Calculated properties

## hexagonal CsPrO₂ [No. 194]
DFT (r2SCAN) results
E_f: -2.71 eV atom⁻¹

## CaEu2Ag2 [P4/mbm]
DFT (r2SCAN) results
E_f: -0.26 eV atom⁻¹

## CaTi4Sn3O12 [P-1]
DFT (PBEsol) results
E_f: -2.57 eV atom⁻¹

## LiCa3SiS3 [I-43m]
DFT (r2SCAN) results
E_f: -1.82 eV atom⁻¹